{"compound": "calcium fluoride (CaF2)", "space_group": "Fm-3m", "system": "nearest-neighbor H_{i}–F_{i} pair, charge 0, C3v symmetry, local vibrational mode: the 3rd highest of 4", "method": "r²SCAN", "angle of the motion from a ⟨111⟩ direction (for the defect's F) [degrees]": 1}